Calculations on the reaction Si-O + CH3OH → Si-OCH3 + H-O of one molecule with one Si-O bond in organosilicate glass (SiCOH) with CH2 as a quarter of its bridges (modelled as Si32C16O48H32) (at one 1.63 Å bond picked for a low transition state, with the attacked Si bonded to 4 O, and the leaving O to 2 Si at an angle of 134° to the bond) with transition-state theory on r2SCAN+rVV10 (remark: not checked against measurements; the glass is a bond-switching model; no tunnelling or back reaction) yield a log10 prefactor (s⁻¹, incl. ZPE term, 25 °C) of 13.1, a base-10 logarithm of the unimolecular rate constant in s⁻¹ for reaction of the pre-reactive complex at 400 °C of 2.0, a log10(r/s⁻¹) for the per-bond rate r at 400 °C and an equilibrium gas pressure of 1 bar of -1.9, a log10 prefactor (s⁻¹, incl. ZPE term, 400 °C) of 12.2, a base-10 logarithm of the unimolecular rate constant in s⁻¹ for reaction of the pre-reactive complex at 900 °C of 6.1 and a log10(r/s⁻¹) for the per-bond rate r at 900 °C and an equilibrium gas pressure of 1 bar of 0.8.
With RPBE ΔSCF on r2SCAN+rVV10 geometries, we obtain for an F atom (bonded to Mo, and to Al of the surface; one of 3 alike) of intact adsorbed MoF6 on Al(111) (clean surface) (adsorbed at an areal density of 0.91/nm²) (remark: not checked against measurements; at best metastable, as a reacted form is lower) a ΔBE(F 1s) vs. F bonded to Mo in MoF6(g) (adsorbate-free surface work function Φ added) of -3.73 eV.
Calculations on a complex of hafnium on the germanium site and fluorine on the oxygen site in α-quartz germanium(IV) oxide (P3_121) (charge 0, spin 1/2, about C1 symmetry, nucleus: O with 2 Ge at 1.74 to 1.75 Å, 3.37 Å from the atom with the most spin) with r2SCAN on HSE06 geometries (remark: this charge is never the stable one; in a test radical the isotropic part was over 25% off the all-electron value) yield an isotropic hyperfine parameter a for ¹⁷O of -13.4 MHz and an axial component of the ¹⁷O hyperfine tensor, (A∥ − A_iso)/2 of -1.16 MHz.
With r²SCAN, we obtain for vacancy-mediated iron diffusion in NbN (niobium(III) nitride) (P-6m2) (occupying the Nb lattice site, associated with a missing Nb atom) an iron Bader net charge in the minimum-energy state of 0.93 e, a local magnetic moment on Fe in the most stable configuration of 3.02 Bohr magnetons, a ΔV_rel (ground state) of -7.6 Å^3, a closest Fe-N contact in the lowest-energy structure of 2.22 Å and a closest Fe-Nb contact in the lowest-energy structure of 2.80 Å.
With RPBE//r2SCAN+rVV10, we obtain for a neutral As atom on Si's site in clean Si(001)-2×1, strained by +1.5% in its plane (cell area 2.44 nm²) (remark: r2SCAN+rVV10 missed its lab check; a carrier lies partly on the slab's underside; the reference's carrier lies at the surface, so it depends on that one's depth) a segregation energy from the ninth atomic layer to the top atomic layer (negative if favourable) of -1.15 eV, a segregation energy from the ninth atomic layer to the second atomic layer, negative if favorable of -0.33 eV, a surface segregation energy from the 9th to the 3rd atomic layer (between dimer rows), negative if favored of -0.10 eV, a segregation energy L9 → L3 (under a dimer row), negative if segregation is favoured of -0.27 eV, a segregation energy L9 → L4 (between dimer rows), negative if segregation is favoured of -0.13 eV and an E_seg from layer 9 to layer 4 under a dimer row, negative if favourable of -0.36 eV.
Calculations on Zn/β-Mo2N(001) (single adatom, clean surface) with rev-vdW-DF2 yield a nearest-neighbour distance to Mo at the preferred adsorption site of 2.70 Å, a height above the topmost atom of the clean surface at the most stable adsorption site of 1.39 Å, a q_Bader at the most stable adsorption site of -0.12 e and a magnitude of the Hirshfeld atomic spin population N↑ − N↓ of the adatom at the minimum-energy site of 0.00 Bohr magnetons.
With HSE06//r2SCAN+rVV10, we obtain for initially bare Ge(100), with buckled dimers (p(2×2)), after adsorbing 12.5 N per nm² (1.28 nm² cell) (remark: a rebuilt layer, which a real surface needn't reach; r2SCAN+rVV10 missed its lab check on level shifts) a shift of the vacuum level from the unmodified surface, relative to the potential deep in the slab of 0.08 eV.
Calculations on the etch step (*O)SiF3 + HF(g) + H2O(g) → *OH + H2O(g) + SiF4(g) (HF breaking the last Si-O back bond, with H2O as the proton's relay; once the site has reacted with 2 HF) on amorphous SiO2 with 1.4 free OH per nm² (at the Si that starts bonded to F at 1.56, F at 1.57, F at 1.58 and O at 1.59 Å, whose 1.59 Å bond breaks, 1.45 nm² cell) with transition-state theory on r2SCAN+rVV10 (remark: this method missed its lab check on barriers; one patch of a glass that a learned potential made; one site of one small amorphous model; the products lie above the transition state; the surface is metastable, as it has a lower form) yield a log10(k/s⁻¹) for barrier crossing from the adsorbed state at 25 °C of 5.1, a log10(k/s⁻¹) for barrier crossing from the adsorbed state at 250 °C of 7.6 and a log10(k/s⁻¹) for barrier crossing from the adsorbed state at 600 °C of 8.9.